Computed values

HSE06 (partly with r2SCAN force constants) + T-matrix and Boltzmann transport predicts that Bi on C's site in 4H-SiC in P63mc (4H polytype, hexagonal (h) C site, charge +1, no free-carrier scattering, 1e20 defects/cm³, averaged over directions) (remark: the same calculation in r2SCAN missed its lab check on dopants that give free carriers; the defect's scattering is probably a little low; from a small supercell, whose images affect the defect strongly) has a κ_L (300 K, defect IFC perturbation only) of 293 W/mK.